Relaxed structures from a DFT study of Fe on Zr's site at the coherent twin boundary through the cations on (111) in ZrN (Fm-3m)

They can include metastable forms and reference structures, such as a clean host or a free molecule. Learned potentials proposed many of the starting structures, and made any amorphous part.

A guest at one site (FeN126Zr125, net moment 3.4 μB), relaxed in r2SCAN:
252
Lattice="9.7285 0 0 -4.8643 8.4252 0 0 0 37.2119" pbc="T T T"
Zr 1.621 0.936 1.273
Zr 4.864 0.938 1.279
Zr 8.107 0.938 1.279
Zr -0.002 3.743 1.279
Zr 3.245 3.743 1.279
Zr 6.486 3.745 1.276
Zr -1.623 6.552 1.279
Zr 1.621 6.553 1.266
Zr 4.866 6.552 1.279
N 0.002 1.871 2.595
N 3.241 1.871 2.595
N 6.486 1.871 2.59
N -1.62 4.681 2.59
N 1.621 4.679 2.588
N 4.863 4.681 2.59
N -3.243 7.491 2.595
N -0.002 7.49 2.588
N 3.245 7.49 2.588
Zr 0.004 0.002 3.921
Zr 3.239 0.002 3.921
Zr 1.621 2.804 3.921
Zr 4.87 2.812 3.915
Zr 8.102 2.812 3.915
Zr 0.003 5.619 3.913
Zr 3.239 5.619 3.913
Zr 6.486 5.61 3.915
Zr 1.621 8.421 3.913
N 1.621 6.553 5.239
N 1.621 0.936 5.271
N 4.857 0.941 5.265
N 8.115 0.941 5.265
N -0.001 3.735 5.265
N 3.243 3.735 5.265
N 6.486 3.745 5.268
N -1.63 6.557 5.265
N 4.872 6.557 5.265
Zr 0.017 1.863 6.597
Zr 3.226 1.863 6.597
Zr 6.486 1.872 6.568
Zr -1.621 4.681 6.568
Zr 1.621 4.702 6.551
Zr 4.864 4.681 6.568
Zr -3.243 7.508 6.597
Zr 0.018 7.478 6.551
Zr 3.224 7.478 6.551
N 1.621 2.838 7.839
N -1.596 8.41 7.839
N 4.839 8.41 7.839
N 6.486 0.003 7.852
N -1.608 2.8 7.858
N 4.85 2.8 7.858
N -3.243 5.633 7.858
N -0.003 5.615 7.852
N 3.245 5.615 7.852
Fe 1.621 0.936 9.248
Zr 4.847 0.917 9.248
Zr 8.124 0.917 9.248
Zr 0.025 3.739 9.248
Zr 3.218 3.739 9.248
Zr 6.486 3.745 9.248
Zr -1.614 6.577 9.248
Zr 1.621 6.553 9.248
Zr 4.857 6.577 9.248
N 6.486 0.003 10.644
N -1.607 2.8 10.638
N 4.85 2.8 10.638
N -3.243 5.633 10.638
N -0.003 5.615 10.644
N 3.246 5.615 10.644
N 1.621 2.838 10.657
N -1.596 8.41 10.657
N 4.839 8.41 10.657
Zr 0.017 1.863 11.899
Zr 3.226 1.863 11.899
Zr 6.486 1.872 11.928
Zr -1.621 4.681 11.928
Zr 1.621 4.702 11.945
Zr 4.864 4.681 11.928
Zr -3.243 7.508 11.899
Zr 0.018 7.478 11.945
Zr 3.224 7.478 11.945
N 1.621 0.936 13.225
N 4.856 0.941 13.231
N 8.115 0.941 13.231
N 0 3.735 13.231
N 3.243 3.735 13.231
N 6.486 3.745 13.228
N -1.63 6.557 13.231
N 4.873 6.557 13.231
N 1.621 6.553 13.257
Zr 0.004 0.002 14.575
Zr 3.239 0.002 14.575
Zr 1.621 2.804 14.575
Zr 4.87 2.812 14.581
Zr 8.102 2.812 14.581
Zr 0.003 5.619 14.583
Zr 3.24 5.619 14.583
Zr 6.486 5.61 14.581
Zr 1.621 8.421 14.583
N 0.002 1.871 15.9
N 3.241 1.871 15.9
N 6.486 1.871 15.906
N -1.62 4.681 15.906
N 1.621 4.679 15.908
N 4.863 4.681 15.906
N -3.243 7.491 15.9
N -0.002 7.49 15.908
N 3.244 7.49 15.908
Zr 1.621 0.936 17.223
Zr 4.864 0.938 17.217
Zr 8.107 0.938 17.217
Zr -0.002 3.743 17.217
Zr 3.245 3.743 17.217
Zr 6.486 3.745 17.22
Zr -1.623 6.552 17.217
Zr 1.621 6.553 17.23
Zr 4.866 6.552 17.217
N 3.244 -0.001 18.546
N 6.486 0.001 18.546
N 9.727 -0.001 18.546
N -1.622 2.808 18.548
N 1.621 2.81 18.546
N 4.864 2.808 18.548
N -3.243 5.617 18.548
N -0.001 5.616 18.546
N 3.244 5.616 18.546
Zr 0 1.872 19.875
Zr 3.243 1.872 19.875
Zr 6.486 1.87 19.875
Zr -1.619 4.682 19.875
Zr 1.621 4.68 19.876
Zr 4.862 4.682 19.875
Zr -3.243 7.489 19.875
Zr 0 7.489 19.876
Zr 3.243 7.489 19.876
N 1.621 0.936 21.19
N 4.863 0.937 21.189
N 8.108 0.937 21.189
N 0 3.743 21.189
N 3.243 3.743 21.189
N 6.486 3.745 21.187
N -1.623 6.554 21.189
N 1.621 6.553 21.189
N 4.865 6.554 21.189
Zr 3.244 -0.001 22.51
Zr 6.486 0 22.511
Zr 9.727 -0.001 22.51
Zr -1.622 2.809 22.511
Zr 1.621 2.81 22.51
Zr 4.865 2.809 22.511
Zr -3.243 5.616 22.511
Zr 0 5.617 22.511
Zr 3.243 5.617 22.511
N 0 1.872 23.862
N 3.242 1.872 23.862
N 6.486 1.872 23.863
N -1.621 4.681 23.863
N 1.621 4.68 23.863
N 4.864 4.681 23.863
N -3.243 7.49 23.862
N -0.001 7.489 23.863
N 3.243 7.489 23.863
Zr 1.621 0.936 25.172
Zr 4.865 0.936 25.172
Zr 8.107 0.936 25.172
Zr 0 3.745 25.172
Zr 3.243 3.745 25.172
Zr 6.486 3.745 25.169
Zr -1.621 6.552 25.172
Zr 1.621 6.553 25.17
Zr 4.864 6.552 25.172
N 0 0 26.451
N 3.243 0 26.451
N 6.486 0 26.452
N -1.622 2.809 26.452
N 1.621 2.809 26.451
N 4.865 2.809 26.452
N -3.243 5.616 26.452
N 0 5.617 26.452
N 3.243 5.617 26.452
Zr 0 1.872 27.854
Zr 3.243 1.872 27.854
Zr 6.486 1.872 27.854
Zr -1.621 4.681 27.854
Zr 1.621 4.681 27.854
Zr 4.864 4.681 27.854
Zr -3.243 7.489 27.854
Zr 0 7.489 27.854
Zr 3.242 7.489 27.854
N 0 0 29.257
N 3.243 0 29.257
N 6.486 0 29.256
N -1.622 2.809 29.256
N 1.621 2.809 29.257
N 4.865 2.809 29.256
N -3.243 5.616 29.256
N 0 5.617 29.256
N 3.243 5.617 29.256
Zr 1.621 0.936 30.536
Zr 4.865 0.936 30.536
Zr 8.107 0.936 30.536
Zr 0 3.745 30.536
Zr 3.243 3.745 30.536
Zr 6.486 3.745 30.538
Zr -1.621 6.552 30.536
Zr 1.621 6.553 30.538
Zr 4.864 6.552 30.536
N 0 1.872 31.846
N 3.242 1.872 31.846
N 6.486 1.872 31.845
N -1.621 4.681 31.845
N 1.621 4.68 31.845
N 4.864 4.681 31.845
N -3.243 7.489 31.846
N 0 7.489 31.845
N 3.243 7.489 31.845
Zr 3.244 -0.001 33.198
Zr 6.486 0 33.197
Zr 9.728 -0.001 33.198
Zr -1.622 2.809 33.197
Zr 1.621 2.81 33.198
Zr 4.865 2.809 33.197
Zr -3.243 5.616 33.197
Zr 0 5.617 33.197
Zr 3.243 5.617 33.197
N 1.621 0.936 34.518
N 4.863 0.937 34.518
N 8.108 0.937 34.518
N 0 3.743 34.518
N 3.243 3.743 34.518
N 6.486 3.745 34.521
N -1.622 6.554 34.518
N 1.621 6.553 34.519
N 4.865 6.554 34.518
Zr 0 1.872 35.833
Zr 3.243 1.872 35.833
Zr 6.486 1.87 35.833
Zr -1.62 4.682 35.833
Zr 1.621 4.68 35.832
Zr 4.862 4.682 35.833
Zr -3.243 7.489 35.833
Zr 0 7.489 35.832
Zr 3.243 7.489 35.832
N 3.244 -0.001 37.162
N 6.486 0.001 37.162
N 9.727 -0.001 37.162
N -1.622 2.808 37.16
N 1.621 2.81 37.162
N 4.864 2.808 37.16
N -3.243 5.617 37.16
N -0.001 5.616 37.162
N 3.244 5.616 37.162
